{"formula": "Si–N bond cleavage by H₃PO₄ together with H₃O⁺ in the silicon nitride cluster model Si(NHSiH₃)₂F-NHSiH₃ in aqueous solution", "case": "3 further explicit waters, etchant at 1 mol/L, its parts already together, associative path", "xc": "B3LYP-D4/C-PCM", "remark": "this method missed its lab check; ωB97M-V's Si-N barriers are far below those from measured etch rates", "ΔG at 25 °C from the lower to the upper of the two points defining the ωB97M-V barrier [kJ/mol]": 29.9}
{"formula": "In-Ga-O in the amorphous phase (In:Ga at. ratio 1:2)", "case": "Ga atom (with a share of the trapped electrons; neighbours O at 1.88, 1.92 and 1.93 Å; nearest metal Ga at 2.53 Å; 2.83 Å from the defect) at interstitial H (charge -1; as a hydroxyl; nearest metals Ga at 2.5 Å, Ga at 2.6 Å, In at 2.6 Å, Ga at 2.8 Å and In at 2.8 Å)", "xc": "r²SCAN ΔSCF", "remark": "not checked against measurements; a learned potential made the glass; metals trap two of the electrons, and in HSE06 such forms are almost never as stable as charge +1; includes a lasting rearrangement of the glass; without the cell's charged background, about 0.2 eV higher per unit of positive charge", "Ga 2p core-level binding energy shift relative to the Ga average in the defect-free film [eV]": -0.21}
{"formula": "Ga vacancy decorated with H near the interface of a SiO₂ overlayer on the polar faces of GaN", "case": "3.3 Å inside GaN from interface 1, SiO₂/GaN on the (0001) Ga face", "xc": "HISS", "remark": "one site in one model; a broken-symmetry spin state; not checked against measurements", "energy required to remove the H atom to a free neutral atom at fixed defect charge +1 [eV]": 4.79}
{"formula": "Co substituting for Si at the (211) twin boundary in C11b WSi₂", "case": "one solute atom per 0.85 nm²", "xc": "r2SCAN meta-GGA", "remark": "not checked against measurements; may not be fully relaxed", "Rice-Wang change in work of separation per solute atom, solute left in its as-cleaved position (negative if embrittling) [eV]": 2.45, "change in the Griffith work of interfacial separation due to the solute (solute left at the site where cleavage finds it) [J/m2]": 0.46, "segregation energy at the free surface without solute redistribution after cleavage, zero at a substitutional site in bulk WSi₂ (negative = segregates) [eV]": 0.39}
{"formula": "the reaction Zn(C2H5)2F* + WOF3* → WO(C2H5)F3* + Zn(C2H5)F* on W(110)", "xc": "rev-vdW-DF2", "remark": "this method missed its lab check; an adsorbate has partly split; the path's real top is probably higher; only an estimate, as no saddle converged", "activation barrier from reactants adsorbed at infinite separation [eV]": 0.86}
{"formula": "fourth transition state in the aqueous cleavage of the Si-O bond of Si(NH2)(OH)2-OSiH3 (a cluster model of silicon oxynitride) by H2F3⁻", "case": "3 further explicit waters, etchant at 1 mol/L, associative path; at this point: Si-O breaks", "xc": "B3LYP-D4/C-PCM", "length of the Si–O bond to the leaving group [Å]": 2.387, "imaginary frequency magnitude [cm-1]": 82}
{"formula": "aqueous-phase hydrolysis of the Ti-O linkage by H₃O⁺ in the TiF₃-OTi(OH)₃ cluster representing TiO₂", "case": "3 further explicit waters, etchant at 1 mol/L, hydrolysis", "xc": "ωB97M-V/SMD//B3LYP-D4", "remark": "this method missed its lab check; includes the metal's uptake of water; the metal may hold too few waters; forms with a further bridge, which can be much lower, were left out", "complexation free energy at 25 °C (reactant complex minus separated reactants) [kJ/mol]": -52.3, "Gibbs energy of activation Δ‡G from separated reactants (titanium–oxygen bond cleavage, T = 25 °C) [kJ/mol]": 0.9, "ΔG(separated reactants → product complex) at 25 °C [kJ/mol]": -7.4}
{"formula": "zinc blende indium phosphide", "sg": "No. 216", "case": "point defect Ta_{In}, net spin 1 μB at charge +1 and 2 μB at charge 0", "xc": "HISS", "remark": "such values missed their lab check", "emission bandwidth at 0 K for electron capture by a center of charge +1 [eV]": 0.14, "emission linewidth at 0 K for hole capture by the 0 charge state [eV]": 0.14}
{"formula": "CHCHCHCHC adsorbed on the Al/Ru termination of RuAl(110)", "xc": "RPBE//rev-vdW-DF2", "remark": "the same calculation in rev-vdW-DF2 missed its lab check", "formation energy with CH₄(g) and H₂(g) as reference states [eV]": 6.15}
{"formula": "monoclinic (P21/c) HfO2 with Lu on 6.25% of the cation sites and compensating vacancies on 1.56% of the O sites", "case": "clamped to the polar phase's (001) plane at 0% biaxial strain, in its own lowest orientation, one quasi-random Hf30Lu2O63 cell", "xc": "DFT (PBEsol)", "remark": "not checked against measurements", "total energy relative to the ferroelectric orthorhombic (Pca2_1) film [meV per formula unit]": -47.4}
{"formula": "Br at the Σ5 (310)[001] symmetric tilt grain boundary in fcc Cu", "case": "one solute atom per 0.81 nm²", "xc": "DFT (PBEsol)", "remark": "only its sign in r2SCAN was checked against measurements", "Rice-Wang change in work of separation per solute atom, solute left in its as-cleaved position (negative if embrittling) [eV]": -2.97}
{"formula": "bare amorphous Al2O3", "case": "Cl atom (bonded to Ti; Cl-Ti 2.24 Å) of intact adsorbed TiCl4, coverage 0.90 per nm²", "xc": "HSE06 ΔSCF on r²SCAN+rVV10 geometries", "remark": "not checked against measurements; one small patch, and a learned potential made the glass; at best metastable, as a reacted form is lower", "E_B(Cl 2p3/2) − E_B(Cl 2p3/2, Cl bonded to Ti in TiCl₄ gas) [eV]": -1.28}
{"formula": "Zn_4 on clean Ta-terminated θ-TaN(0001)", "case": "unreacted with the surface", "xc": "RPBE", "remark": "the same calculation in r2SCAN+rVV10 missed its lab check; a larger cell may hold a lower, longer shape; the heaped form may be barely stable, or a saddle", "total energy difference, heaped or upright configuration minus flat-lying configuration [eV]": 0.92}
{"formula": "an O vacancy near the interface of amorphous SiO2 on β-Ga2O3(-201)", "case": "6.1 Å into the β-Ga2O3 from interface 2, at a site bonded to 4 Ga", "xc": "TASK", "remark": "one site in one model; not converged with the cell's size; an unsure charge correction; the same calculation in HSE06 missed its lab check", "effective electron correlation energy, U_eff, of the defect in charge state +1 [eV]": -1.01}
{"formula": "H-terminated Si(100)-(2×1) (one H per dimer atom)", "case": "etch step (*Si)2(*SiH)Si• + HCl(g) → (*Si)2(*SiH)SiCl + H(g) (the dangling bond taking Cl from HCl), 1.18 nm² cell", "xc": "r²SCAN+rVV10", "remark": "its k-points omit Γ, so the gap may be too wide", "calculated band gap of the thin slab before the reaction step, including surface states [eV]": 1.12, "calculated thin-slab energy gap at the reaction saddle point, taking surface states into account [eV]": 1.55, "calculated electronic gap of the thin product slab (surface states included, no gas-phase products present) [eV]": 1.67}
{"formula": "In-Zn-O in the amorphous phase (In:Zn at. ratio 1:5)", "case": "Zn atom (neighbours O at 1.95, 1.95, 1.98 and 2.17 Å; nearest metal Zn at 2.86 Å; 2.96 Å from the defect) at interstitial H (charge +1; as a hydroxyl; nearest metals Zn at 2.4 Å, Zn at 2.5 Å, Zn at 2.5 Å, Zn at 2.6 Å and In at 2.7 Å)", "xc": "r2SCAN meta-GGA", "remark": "such values missed their lab check; a learned potential made the glass", "QCC C_Q for Zn-67 [MHz]": 15.6, "electric field gradient asymmetry parameter": 0.56}
{"formula": "gas-phase dissociation Co(CO)2(NO)(SMe2) → Co(CO)2(NO) + Me2S", "xc": "r²SCAN-D4//ωB97X-D3(BJ)", "remark": "not checked against measurements", "dissociation energy at 0 K [eV]": 1.39}
{"formula": "gaseous GaFBr2", "case": "name: dibromofluorogallium", "xc": "binary-encounter-Bethe (BEB) theory on G0W0 levels//ωB97X-D3(BJ)", "remark": "not checked against measurements", "total electron impact ionisation cross-section at 100 eV [Å²]": 11.1, "total electron impact ionisation cross-section at 200 eV [Å²]": 9.03, "total electron impact ionisation cross-section at 500 eV [Å²]": 5.57, "total electron impact ionisation cross-section at 1000 eV [Å²]": 3.48}
{"formula": "4H-silicon carbide", "sg": "No. 186", "case": "O_{C}-Al_{Si} pair, 4H polytype, charge 0, spin 1/2, on the hexagonal site of C and the quasi-cubic site of Si, about C1 symmetry, nucleus: Si with 4 C at 1.87 to 1.89 Å, 2.9 Å from the atom with the most spin, the 2nd highest in isotropic coupling's size of 3 such", "xc": "PBEsol on HSE06 geometries", "atomic spin population (Voronoi partitioning) [electrons]": 0.029}
{"formula": "Ta₄N₅", "sg": "No. 87", "case": "La interstitial migration", "xc": "r2SCAN meta-GGA", "lanthanum Bader net charge in the minimum-energy state [e]": 1.64, "local magnetic moment on La in the most stable configuration [μB]": 0, "defect relaxation volume in the ground state [Å³]": 23.4, "shortest La–N interatomic distance in the most stable configuration [Å]": 2.33}
{"formula": "W(CO)₆-adsorbed slab of hydroxylated β-Ga₂O₃(010) with 5.8 terminal OH and 5.8 bridging OH per nm²", "case": "coverage 0.73 per nm², intact", "xc": "r²SCAN+rVV10", "surface deformation energy [eV]": 0.09, "deformation energy of the adsorbate [eV]": 0.02, "interaction energy (E_int) of the distorted fragments, adsorbate and surface [eV]": -0.89, "E_ads,nl (nonlocal dispersion part of the adsorption energy) [eV]": -0.52}
{"formula": "low quartz (silica)", "case": "Cuᵢ-Zr_{Si} pair, charge +2, spin 1/2, about C1 symmetry, nucleus: Zr with 4 O at 1.88 to 2.06 Å, part of the defect, 3.0 Å from the atom with the most spin", "xc": "PBEsol on HSE06 geometries", "atomic spin population (Voronoi partitioning) [electrons]": -0.003}
{"formula": "the reaction H2O* → OH* + H* on Mo(321) precovered with 3.0 (CH3)3CN per nm²", "case": "1.67 nm² cell", "xc": "RPBE//rev-vdW-DF2", "remark": "the layer has a lower arrangement that the search missed; counts from the reactant's rearranged layer; the top may be too high, as its layer is in a higher form than the reactant's; the search may have missed a lower arrangement of the layer", "transition-state energy relative to the separately adsorbed products [eV]": 2.42}
{"formula": "am-HfO₂ with a surface OH concentration of 6.7 per nm²", "case": "C atom (bonded to 2 H and O, and to O of the surface) of intact adsorbed HCHO, coverage 0.84 per nm²", "xc": "r²SCAN on r²SCAN+rVV10 geometries", "remark": "one small patch, and a learned potential made the glass; at best metastable, as a reacted form is lower; a bond of the surface opens", "ground-state Bader charge of C [e]": 1.06, "QTAIM charge of C in the presence of the core hole, including the hole's charge [e]": -0.02, "increase in the adsorbate's Bader electron population with the core hole (an overestimate of the charge transfer)": 0.60}
{"formula": "rock salt Zn0.67Mg0.33O with Si on 2.08% of the cation sites and compensating vacancies on 2.08% of the cation sites", "case": "stress-free, one quasi-random Zn30Mg16SiO48 cell", "xc": "r2SCAN meta-GGA", "remark": "the same calculation in HSE06 missed its lab check", "calculated bandgap (counting any defect levels) [eV]": 2.32}
{"formula": "bare Ru(0001)", "case": "band of the C-H stretch of CH3 bonded to C (the lower in wavenumber of 2 such; one mode per cell) at the reacting site after the step AlMe2(OiPr) → AlMe(OiPr)* + Me*, 1.0 nm² cell", "xc": "rev-vdW-DF2", "remark": "such values missed their lab check in r2SCAN+rVV10; the product may have lower forms", "vibrational frequency in the harmonic approximation [cm-1]": 2822}
{"formula": "La:HfO₂ (polar Pca2_1, 12.5% cation substitution, dopants clustered on adjacent sites, compensating vacancies on 3.12% of O sites)", "case": "stress-free, Hf28La4O62 cell, uniform polarization reversal through the tetragonal structure", "xc": "r2SCAN meta-GGA", "remark": "the same calculation in r2SCAN+rVV10 missed its lab check; the polar phase is strongly distorted; real films switch at far lower fields", "E_c,int from the path's maximum slope, forward direction [MV/cm]": 5.8, "E_c,int from the path's maximum slope, backward direction [MV/cm]": 5.8}
{"formula": "*CH₂C → *CHC + *H on the Si/Ti-terminated Ti₅Si₃(0001) facet", "xc": "rev-vdW-DF2", "remark": "this method missed its lab check; the program warned about an electronic state; an adsorbed atom has sunk below the surface", "activation energy (E_a) relative to the adsorbed reactant state [eV]": 0.53}
{"formula": "amorphous Ga-Zn oxide (Ga:Zn = 2:1)", "case": "O atom (bonded to 2 Ga and 1 Zn; 2.79 Å from the defect) at interstitial H (charge -1; as H on metal; nearest metals Ga at 1.6 Å, Zn at 2.1 Å, Zn at 2.8 Å, Ga at 2.9 Å and Zn at 3.5 Å)", "xc": "HSE06 on r²SCAN geometries", "remark": "such values missed their lab check; a learned potential made the glass; usually not the lowest form at this charge; includes a lasting rearrangement of the glass", "¹⁷O C_Q [MHz]": 4.96}
{"formula": "gas-phase dissociative electron attachment e⁻ + Co(vtms)(CO)2(NO) → Co(vtms)(CO)(NO)⁻ + CO", "case": "vtms: vinyltrimethylsilane", "xc": "r²SCAN-D4//ωB97X-D3(BJ)", "remark": "not checked against measurements; the double hybrid and the other functionals disagree", "thermodynamic threshold (T = 0 K) [eV]": 0.18}
{"formula": "bixbyite In2O3", "sg": "Ia-3", "case": "N on O's site next to Ti on In's site, charge +1, spin 1/2, on the In site with 6 O at a mean 2.19 Å, about C1 symmetry, nucleus: In with 5 O at 2.09 to 2.20 Å and 1 N at 2.50 Å, 2.5 Å from the atom with the most spin", "xc": "DD-PBE0 on HSE06 geometries", "remark": "this charge is never the stable one", "e²Qq/h of ¹¹⁵In [MHz]": -105, "atomic spin population (Voronoi partitioning) [electrons]": 0.009}
{"formula": "polar orthorhombic (Pca21) HfO2 with Sc on 6.25% of the cation sites and compensating vacancies on 1.56% of the O sites", "case": "(001) film at +1% biaxial strain, one quasi-random Hf30Sc2O63 cell, lowest unconstrained path found for polarization reversal in 32 formula units", "xc": "r2SCAN meta-GGA", "remark": "not checked against measurements; the path passes a structure below both polar states", "energy barrier to polarisation reversal, ΔE_b [meV per formula unit]": 34.1}